Computed values

Q: What does revTPSS give for Sn_P in PH4I (space group No. 129) (1 in every 8 substituted)?
A: The net spin moment of the cell is 1 μB and the largest spin moment on one atom is 0.072 μB.